formula; space group; case; method; longest Mo bond length in the first coordination shell [Å]; avg. transverse strain εT [%]
ordered W0.5Mo0.5O3; Pmc21, no. 26; under uniaxial strain of -0.5% in the [010] direction; rVV10; 2.112; 0.160